Simulation summary

Crystal & Space group & Method & Average volume per atom [Å3/atom] \\
\hline
RbAsTe$_{2}$ & No. 166 & r2SCAN & 34.1 \\
YInS$_{2}$ & No. 166 & r2SCAN & 25.8 \\